DFT results

Task: estimate the scalar-relativistic CCSD(T) result for an isolated pair of neutral Cd and Pt atoms (lowest electronic state found, head-on collision, by centre-of-mass energy) (remark: not checked against measurements; lacks spin-orbit coupling, which matters here).
Answer: classical turning point at 3 eV 1.927 Å, classical turning point at 10 eV 1.743 Å, classical turning point at 30 eV 1.523 Å and classical turning point at 100 eV 1.249 Å